First-principles data

| formula | symmetry | functional | result |
|---|---|---|---|
| Ba2SnO3 | No. 14 | r2SCAN meta-GGA | energy of formation -2.38 eV per atom |
| LiCoCr4S8 | F-43m | r2SCAN meta-GGA | largest atomic moment 2.67 μB; magnetisation 0.38 T; size of the spin polarisation at Fermi level 83 %; lead of parallel spins over the best other order -43 meV per magnetic atom |